Computed values

| Compound | Space group | Method | Result |
|---|---|---|---|
| NbV2O7 | Pa-3 | r²SCAN+U | density 3.04 g/cm^3; energy relative to competing phases 52 meV/atom; D(E_F) 0.30 per eV per atom |
| Ti₂SrBaO₆ (100) surface | P4/mmm | r²SCAN+U | surface formation energy 1.19 J m-2 |